SnSSe, sheet by GGA-PBE => IP 6.20 eV
aluminum niobate (space group P21/c), at a pressure of 9 GPa by r²SCAN => computed bandgap energy 1.99 eV
cobalt monogermanide (space group P63/mmc) by PW91 => near-Fermi-level density of states (DOS, window half-width ≈ 0.2 eV) 0.924 states/eV per atom
Hf2ZrGeO8 (space group P2/m) by HSE => computed bandgap energy 4.33 eV
CaZnO2 (space group R3m) by GGA-PBEsol (remark: without LO-TO splitting) => highest optical phonon frequency at Γ 536 cm⁻¹
ZrTi2N3 (space group Immm) by r²SCAN => average volume per atom 10.5 Å3/atom
Mo6SbS8 (space group R-3), (0001) plane strained biaxially by +3% by r²SCAN => average volume per atom 19.4 Å3/atom
SbGaAs2 (space group Cm) by MACE-MPA-0 (machine-learned potential) => incompressibility 28 GPa